r²SCAN on HSE06 geometries gives Hg incorporated on the Si sublattice (HgSi) in β-Si3N4 (charge -3, spin 1/2, about Cs symmetry, nucleus: Si with 4 N at 1.65 to 1.77 Å, 2.9 Å from the atom with the most spin, mean of 2 alike) (remark: this charge is never the stable one; the isotropic part lacks core polarization) a ²⁹Si a_iso of 5.54 MHz and an axial spin-dipolar term b of the ²⁹Si A-tensor (A∥ = a_iso + 2b) of -0.55 MHz.
PBEsol on HSE06 geometries gives a C–Si defect pair (C_i–Si_C) in 4H-SiC in P63mc (4H polytype, charge +1, spin 1/2, on the quasi-cubic site of C, about Cs symmetry, nucleus: Si with 1 C at 1.90 Å and 4 Si at 2.18 to 2.33 Å, part of the defect, 1.9 Å from the atom with the most spin) (remark: this charge is never the stable one; the isotropic part lacks core polarization) a ²⁹Si a_iso of 13.1 MHz and an axial spin-dipolar term b of the ²⁹Si A-tensor (A∥ = a_iso + 2b) of -4.48 MHz.